First-principles data

| crystal | system | functional | remark | result |
|---|---|---|---|---|
| Rh at the Σ13 (431)[-111] symmetric tilt grain boundary in bcc Mo | one solute atom per 1.01 nm² | PBEsol | the same calculation in r2SCAN missed its lab check | energy change on moving the solute from a substitutional site in bulk Mo to the most stable segregation site -0.95 eV |
| Au-segregated Mo(110)/Ru(0001) coincidence interface | substituting on the most open Mo site, one solute atom per 1.05 nm², matched at 15:16 surface cells, rotated by 24.7°, Ru strained by 3% and 0.9% | r²SCAN | not checked against measurements; an idealized interface, with no sites tried inside the Ru | segregation energy relative to a substitutional site in bulk Mo (negative = favorable segregation) -0.64 eV |